Computed values

cubic CeInPd$_{2}$ (space group Fm-3m)
functional: PBEsol+SOC
total magnetic moment per atom: 0.09 μB/atom

orthorhombic CoO$_{2}$Zn (space group Pmmm)
functional: DFT-r2SCAN
total magnetic moment per atom: 0.00 μB/atom